DFT results

CoRh3Ir4 (C2/m, no. 12) by r2SCAN → number of electrons in occupied 3d states per Co atom 7.6, occupied Co 3d band center relative to the Fermi level -2.84 eV, number of electrons in occupied 4d states per Rh atom 8.2, occupied Rh 4d band center relative to the Fermi level -3.25 eV, number of electrons in occupied 5d states per Ir atom 7.8, occupied Ir 5d band center relative to the Fermi level -3.76 eV
Pt8CuGa2 (C2/m) by r2SCAN → number of electrons in occupied 4p states per Ga atom 2.2, occupied Ga 4p band center relative to the Fermi level -5.01 eV
Nb5B6 (Cmmm) by r2SCAN → number of electrons in occupied 4d states per Nb atom 4.1, occupied Nb 4d band center relative to the Fermi level -3.44 eV, number of electrons in occupied 2p states per B atom 2.5, occupied B 2p band center relative to the Fermi level -4.94 eV
silica (Fd-3m, no. 227) by r2SCAN → number of electrons in occupied 3p states per Si atom 0.9, mean energy of the filled silicon 3p states measured from the valence band edge -4.82 eV, number of electrons in occupied 2p states per O atom 5.2, mean energy of the filled oxygen 2p states measured from the valence band edge -2.90 eV
ScGaO3 (P63/mmc, no. 194) by r2SCAN → number of electrons in occupied 2p states per O atom 5.0, mean energy of the filled oxygen 2p states measured from the valence band edge -2.24 eV
BaNd2BeO5 (P21/c) by r2SCAN → number of electrons in occupied 5p states per Ba atom 5.8, mean energy of the filled barium 5p states measured from the valence band edge -10.63 eV, number of electrons in occupied 5d states per Nd atom 1.3, mean energy of the filled neodymium 5d states measured from the valence band edge -2.23 eV, number of electrons in occupied 2p states per O atom 5.0, mean energy of the filled oxygen 2p states measured from the valence band edge -1.66 eV
CeAmPo6 (Amm2, no. 38) by r2SCAN+rVV10 → number of electrons in occupied 5f states per Am atom 6.7, occupied Am 5f band center relative to the Fermi level -0.54 eV, number of electrons in occupied 6p states per Po atom 4.1, occupied Po 6p band center relative to the Fermi level -2.43 eV
Ag2Zr3OF12 (R-3m) by r2SCAN → number of electrons in occupied 4d states per Ag atom 10, mean energy of the filled silver 4d states measured from the valence band edge -0.68 eV, number of electrons in occupied 4d states per Zr atom 1.5, mean energy of the filled zirconium 4d states measured from the valence band edge -5.19 eV, number of electrons in occupied 2p states per O atom 4.9, mean energy of the filled oxygen 2p states measured from the valence band edge -3.04 eV
Ca3Pd2Sn4 (C2/m, no. 12) by r2SCAN → number of electrons in occupied 4d states per Pd atom 9.4, occupied Pd 4d band center relative to the Fermi level -3.22 eV, number of electrons in occupied 5s states per Sn atom 1.6, occupied Sn 5s band center relative to the Fermi level -7.39 eV, number of electrons in occupied 5p states per Sn atom 3.2, occupied Sn 5p band center relative to the Fermi level -2.44 eV
ordered CuTe0.25Se0.5S0.25 (I-4, no. 82) by r2SCAN → number of electrons in occupied 4p states per Se atom 4.8, occupied Se 4p band center relative to the Fermi level -3.23 eV, number of electrons in occupied 3p states per S atom 4.9, occupied S 3p band center relative to the Fermi level -3.63 eV
YPd2B2C (I4/mmm) by r2SCAN → number of electrons in occupied 4d states per Y atom 1.8, occupied Y 4d band center relative to the Fermi level -3.58 eV, number of electrons in occupied 4d states per Pd atom 9.1, occupied Pd 4d band center relative to the Fermi level -4.21 eV, number of electrons in occupied 2p states per B atom 2.5, occupied B 2p band center relative to the Fermi level -5.18 eV
Ca6In5N (R-3c, no. 167) by r2SCAN → number of electrons in occupied 5s states per In atom 1.4, occupied In 5s band center relative to the Fermi level -5.16 eV, number of electrons in occupied 5p states per In atom 2.7, occupied In 5p band center relative to the Fermi level -1.87 eV, number of electrons in occupied 2p states per N atom 4.9, occupied N 2p band center relative to the Fermi level -2.52 eV
LiPdPt6 (Fm-3m, no. 225) by r2SCAN → number of electrons in occupied 4d states per Pd atom 9.2, occupied Pd 4d band center relative to the Fermi level -3.16 eV, number of electrons in occupied 5d states per Pt atom 9.0, occupied Pt 5d band center relative to the Fermi level -3.34 eV
La2Mg3Ni2Ga (Cm, no. 8) by r2SCAN → number of electrons in occupied 5d states per La atom 2.7, occupied La 5d band center relative to the Fermi level -1.97 eV, number of electrons in occupied 4f states per La atom 0.2, occupied La 4f band center relative to the Fermi level -1.36 eV, number of electrons in occupied 3d states per Ni atom 9.0, occupied Ni 3d band center relative to the Fermi level -1.82 eV
BiNi4O8 (R-3) by r2SCAN+U → number of electrons in occupied 2p states per O atom 5.0, occupied O 2p band center relative to the Fermi level -3.37 eV
NaNd2OsO6 (P21/c) by r2SCAN → number of electrons in occupied 5d states per Nd atom 1.2, mean energy of the filled neodymium 5d states measured from the valence band edge -3.87 eV, number of electrons in occupied 5d states per Os atom 5.2, mean energy of the filled osmium 5d states measured from the valence band edge -4.35 eV, number of electrons in occupied 2p states per O atom 4.9, mean energy of the filled oxygen 2p states measured from the valence band edge -3.38 eV